Within r²SCAN+U shifted to the HSE06 gap, iron(III) vanadate (C2/m) is found to have a static index of refraction (electronic only) of 2.38, an optical permittivity ε$_{opt}$ of 5.65, a n(589 nm) of 2.54, a long-wavelength birefringence of 0.164, a Δn(589 nm) of 0.209 and a V$_d$ of 11. Pb$_3$SrS$_4$ (Cmmm) was studied in r²SCAN+rVV10 shifted to the HSE06 gap, where its static index of refraction (electronic only) equals 3.14, its optical permittivity ε$_{opt}$ equals 9.88, its n(589 nm) equals 3.70, its long-wavelength birefringence equals 0.024, its Δn(589 nm) equals 0.041 and its direct absorption edge (α = 1 μm⁻¹) equals 1.45 eV. Within r²SCAN+rVV10 shifted to the HSE06 gap, HAsTeO$_5$ (P2$_1$/c) is found to have a static index of refraction (electronic only) of 1.94, an optical permittivity ε$_{opt}$ of 3.77, a n(589 nm) of 1.99, a long-wavelength birefringence of 0.165, a Δn(589 nm) of 0.190 and a V$_d$ of 30. Within r²SCAN+rVV10 shifted to the HSE06 gap, Bi$_2$Ba$_5$ (C2/c) is found to have a static index of refraction (electronic only) of 4.83, an optical permittivity ε$_{opt}$ of 23.3, a n(589 nm) of 3.20, a long-wavelength birefringence of 0.279, a Δn(589 nm) of 0.461 and a direct absorption edge (α = 1 μm⁻¹) of 0.19 eV.